{"compound": "PtSi", "space_group": "Pnma", "system": "N at a vacancy of Pt near Pt on Si's site", "method": "DFT (PBEsol)", "remark": "the crystal distorts easily, so it may depend on the cell; may depend on the cell's size", "Δr(N, nearest ideal Pt site) [Å]": 1.27}